Computed values

Cs3Sc2Cl9 (R-3c) was studied in r2SCAN+rVV10, where its specific heat capacity at constant volume cV (T = 298 K) equals 0.409 J/(g K).
CaPo (Fm-3m) was studied in r2SCAN+rVV10, where its specific heat capacity at constant volume cV (T = 298 K) equals 0.195 J/(g K).
Cr2ZrO8 (Pmn21) was studied in r²SCAN, where its specific heat capacity at constant volume cV (T = 298 K) equals 0.611 J/(g K).
CoInTiS3 (P21/m) was studied in r2SCAN+rVV10, where its specific heat capacity at constant volume cV (T = 298 K) equals 0.428 J/(g K).
Within r2SCAN+U, Na2FeF5 (C2/c) is found to have a specific heat capacity at constant volume cV (T = 298 K) of 0.872 J/(g K).
PbFCl-type NdSeF was studied in r²SCAN, where its specific heat capacity at constant volume cV (T = 298 K) equals 0.289 J/(g K).
Within r²SCAN, La3MnInS7 (P63) is found to have a specific heat capacity at constant volume cV (T = 298 K) of 0.344 J/(g K).
Within r2SCAN+U, MnPtF6 (R-3) is found to have a specific heat capacity at constant volume cV (T = 298 K) of 0.454 J/(g K).
Na2Mg2P3O9N (P213) was studied in r²SCAN, where its specific heat capacity at constant volume cV (T = 298 K) equals 0.808 J/(g K).
zavaritskite (BiOF) (P4/nmm) was studied in r²SCAN, where its specific heat capacity at constant volume cV (T = 298 K) equals 0.275 J/(g K).
ZrP2S7 (Fddd) was studied in r2SCAN+rVV10, where its specific heat capacity at constant volume cV (T = 298 K) equals 0.554 J/(g K).
CuU3O10 (P-1) was studied in r²SCAN, where its specific heat capacity at constant volume cV (T = 298 K) equals 0.298 J/(g K).
Ba2MnTeO6 (Fm-3m) was studied in r2SCAN+U, where its specific heat capacity at constant volume cV (T = 298 K) equals 0.369 J/(g K).
NdCrS3 (Pnma) was studied in r²SCAN, where its specific heat capacity at constant volume cV (T = 298 K) equals 0.385 J/(g K).
Within r2SCAN+rVV10, Al2SeS2 (C2/m) is found to have a specific heat capacity at constant volume cV (T = 298 K) of 0.547 J/(g K).
Within r²SCAN, CuHg2BS4 (I-4) is found to have a specific heat capacity at constant volume cV (T = 298 K) of 0.287 J/(g K).